We ran HSE06 on r2SCAN geometries on an O atom (bonded to 4 In; 2.90 Å from the defect) at an O vacancy (charge 0; the missing O was bonded to 3 In and 1 Zn; nearest metals Zn at 1.9 Å, In at 2.0 Å, In at 2.1 Å, In at 2.3 Å and In at 3.7 Å) in In-Ga-Zn oxide (amorphous, 4:1:1 metal atomic ratio) (remark: such values missed their lab check; a learned potential made the glass; it may ionize in a larger cell) and found that its ¹⁷O quadrupole coupling constant (C_Q) is 1.12 MHz.